* t-phase ZrO2 (P42/nmc) doped with 6.25% Al (cation-site basis) and 3.12% F (anion-site basis), fully relaxed Zr30Al2O62F2 supercell, one special quasi-random structure: HSE06 (remark: not checked against measurements) mean optical dielectric constant 4.57
* ScAl (Pm-3m), 0.2 at% Al above stoichiometry: PBEsol + transition-state theory with r2SCAN vibrations (remark: the same calculation in r2SCAN missed its lab check on diffusion in compounds; a lower path may exist) diffusion activation energy Q of Al for net transport, not tracer diffusion, at 300 °C 1.69 eV, log10 D_Al (cm²/s) at 100 °C, net transport, not tracer -29.5, log10 D_Al (cm²/s) at 300 °C, net transport, not tracer -21.5, log10 D_Al (cm²/s) at 400 °C, net transport, not tracer -19.3
* a-InGaZnO4 cooled at a rate of 270 × 10¹² K/s, O atom (neighbours In at 2.06 Å (which has 5 O), In at 2.06 Å (5 O), In at 2.10 Å (5 O); 3.3 Å from the defect) at an O vacancy (charge 0; the missing O was bonded to 2 In and 1 Ga; nearest metals Ga at 1.6 Å, In at 1.7 Å, In at 2.5 Å, In at 3.5 Å and In at 3.5 Å): HSE06 on r2SCAN geometries (remark: such values missed their lab check; a learned potential made the glass) ¹⁷O C_Q 4.15 MHz, electric-field-gradient (EFG) asymmetry η 0.48
* amorphous indium tungsten oxide (In:W = 5:1 in atomic ratio) with interstitial hydrogen, charge state q = +1, hydroxyl with r(O–In) = 2.13, 2.23 Å, r(O–W) = 2.33 Å and r(H···O) = 2.03 Å to the next O: r²SCAN (remark: a learned potential made the glass; this method's wavenumbers just missed their lab check) harmonic O–H stretch wavenumber 3588 cm^-1, d_O-H 0.975 angstrom, Bader charge of H 0.62 e
* amorphous Al2O3 with 7.2 OH per nm², reaction [C4H12NSi]* + Mo(cht)(CO)3 → [C4H12NSi]Mo(cht)(CO)2* + CO (Mo(cht)(CO)3 = tricarbonyl(cycloheptatriene)molybdenum) at a full inhibitor layer of bis(dimethylamino)dimethylsilane (bound by SiMe2(NMe2)2 + H* → SiC4H12N* + C2H7N; 1.8 per nm²), 1.11 nm² cell: HSE06-D3(BJ)//r2SCAN+rVV10 (remark: not checked against measurements; a spectator ligand has slipped on or left its metal; an unconfirmed saddle; one patch of a glass that a learned potential made; the slab has a lower form) transition-state level, with the zero of energy at the separated reactants 1.10 eV, activation energy from the adsorbed state 1.82 eV
* HfF4(100), reaction HfCl2* + F* + SiCl4(g) → HfCl3* + SiFCl3(g) at a top Hf atom (originally bonded to 6 F), cell area 1.52 nm²: rev-vdW-DF2//r2SCAN+rVV10 (remark: not checked against measurements; a state may be metastable) reaction energy of ligand uptake 0.11 eV
* reaction MoO2Cl2(AsH3)(g) + e⁻ → MoO2Cl(AsH3)⁺(g) + Cl⁻(g) + e⁻: r2SCAN-D4//ωB97X-D3(BJ) (remark: not checked against measurements) thermodynamic energy threshold E_thr at 0 K 7.45 eV
* CH3CHC_ads on ruthenium (10-11): optB88-vdW//rev-vdW-DF2 (remark: the same calculation in rev-vdW-DF2 missed its lab check) reaction energy of formation from gaseous CH4 and gaseous H2 1.70 eV
* Pca21-ZrO2 90° domain wall (head-to-tail, (101) plane), a twin that exchanges a and c, by the operation (c,b,a): LDA on r2SCAN+rVV10 geometries (remark: not checked against measurements) σ_DW 354.8 mJ/m², energy barrier for collective wall migration by one step (O remains in its cation tetrahedron) 136.9 mJ/m²
* gas-phase ligand exchange between RuF5 and AlH3 to form RuHF4 and AlH2F: CCSD(T)//ωB97X-D3(BJ) (remark: not checked against measurements; part of the path wasn't followed, so the barrier may be higher; its basis overbinds saddles with such heavy atoms, so the barrier is probably too low) transition-state enthalpy at 298 K (relative to the separated reactants, quartet path) -35.5 kJ/mol
* gaseous AlH3(NH3), name: amminetrihydridoaluminium: r2SCAN-D4//ωB97X-D3(BJ) (remark: not checked against measurements) ionization energy without geometry relaxation 9.66 eV, adiabatic ionisation energy 8.68 eV
* Cl2 on the (101) surface of α-cristobalite SiO2 carrying 4.9 Si–CH3 groups per nm², undissociated, 0.61 molecules/nm²: r2SCAN+rVV10 (remark: not checked against measurements; at best metastable, as a reacted form is lower in r2SCAN+rVV10) E_slab+ads − E_slab − E_ads,free -0.28 eV
* the gas-phase dissociative electron attachment e⁻ + CH2=C=O → CO + CH2⁻, parent molecule: ketene: PBE0-D3(BJ)//ωB97X-D3(BJ) (remark: not checked against measurements) thermodynamic energy threshold E_thr at 0 K 3.07 eV
* amorphous HfO2 surface bearing 6.7 OH groups per nm², HfCl4 adsorbed on a full inhibitor layer of benzenethiol (bound by PhSH + OH* → C6H5S* + H2O; 4.2 per nm²), less one molecule per cell,, cell footprint 1.19 nm², gas pressure set to 10 Pa: transition-state theory on ωB97M-V//r2SCAN+rVV10 (remark: not checked against measurements; one patch of a glass that a learned potential made; with estimated vibrations) log10(equilibrium coverage) of the molecularly adsorbed species at 250 °C, as a fraction of sites and with reactions neglected -0.3
* TiN (Fm-3m), sheared along [1-10] on (110) with all other stress components relaxed to a constant 2 GPa hydrostatic tension, stress and strain in excess of their hydrostatic values: r²SCAN (remark: past the first instability in r2SCAN) shear-induced dilatation at 14% shear strain 3.1 %, shear-induced dilatation at 17.5% shear strain 4.7 %, shear-induced dilatation at 21% shear strain 6.5 %, shear-induced dilatation at 24.5% shear strain 8.5 %
* dissociation of adsorbed CH3CH into adsorbed CH3C and an adsorbed H atom on Si-terminated IrSi(011) (axes b < a < c): rev-vdW-DF2 (remark: not checked against measurements) surface reaction energy ΔE, each adsorbate in its own cell 0.55 eV